Simulation summary

compound	symmetry	case	theory	remark	result
tantalum disilicide	P6222, No. 180	Ni diffusion via vacancies, Ta-site substitutional–vacancy pair, vacancy also on the Ta site	optB86b-vdW on r2SCAN geometries	not checked against measurements; an upper bound; activation energies built on it missed their lab check	diffusion barrier along [001] 4.97 eV; upper-bound activation energy for migration in three dimensions 5.24 eV; highest saddle-point energy for solute jumps, relative to the most stable solute–vacancy pair 3.08 eV
titanium(III) nitride	Fm-3m, No. 225	Ru diffusion via vacancies, Ti-site substitutional–vacancy pair, vacancy also on the Ti site	optB86b-vdW on r2SCAN geometries	not checked against measurements; activation energies built on it missed their lab check	activation energy for migration in three dimensions 3.64 eV; highest saddle-point energy for solute jumps, relative to the most stable solute–vacancy pair 3.11 eV
Si adatom on the Si termination of R-3m-CaSi2(0001)	-	ideal surface with the energetically preferred termination	PBEsol	the same calculation in r2SCAN missed its lab check on pure metals' adatoms; this ideal face wouldn't be stable in equilibrium	Em 0.88 eV
zirconium boride	P6/mmm, No. 191	interstitial Cu (Cu_i) diffusion	r2SCAN	not checked against measurements	Em in the (001) plane 2.52 eV; activation energy for migration in three dimensions 2.67 eV; E_int − E_min, with E_int for the true interstitial and E_min for the lowest-energy form, on a host site 2.26 eV; diffusion barrier between interstitial sites, excluding paths that rest on a host atom's site 0.26 eV
vacancy left by removing one Ru atom from the Al/Ru-terminated (112) surface of Os2Al3-type Ru2Al3	-	ideal surface with the energetically preferred termination	r2SCAN	this method missed its lab check on pure metals' adatoms; uses lower magnetic states in which it wasn't relaxed; this ideal face wouldn't be stable in equilibrium	diffusion barrier Em along [-110] 2.21 eV
cubic diamond (carbon)	-	migration of the B_C–V_C pair, path: the lowest for long-range travel, charge -2	PBEsol	the pair may not be bound	diffusion barrier 3.35 eV
hafnium(III) nitride	Fm-3m, No. 225	Mn diffusion via vacancies, Hf-site substitutional–vacancy pair, vacancy also on the Hf site	RPBE on r2SCAN geometries	not checked against measurements; activation energies built on it missed their lab check	activation energy for migration in three dimensions 3.15 eV; highest saddle-point energy for solute jumps, relative to the most stable solute–vacancy pair 0.94 eV
Al vacancy in the terminating Al layer of C2/m Al8Mo3(201)	-	ideal cut, cell with β = 101°	PBEsol	the same calculation in r2SCAN missed its lab check on pure metals' adatoms; its lowest form is 2 × Al vacancy plus Al adatom; another, rearranged cut of this plane is lower; this ideal face wouldn't be stable in equilibrium	diffusion barrier Em along [0-10] 0.47 eV; migration energy in the [0-10] direction referenced to the lowest metastable state on the path 0.46 eV; Em⊥, migration barrier perpendicular to the [0-10] direction 0.79 eV; saddle-point energy for hopping across [0-10], referenced to the unreconstructed defect 0.78 eV